According to DFT-HSE06, ordered In0.8Ga0.2N (No. 82) has a mean atomic volume of 14.6 Å³ per atom.
According to DFT-HSE06, Re3Se2Te4 (No. 187) has a magnetization M of 0.31 μ_B/atom.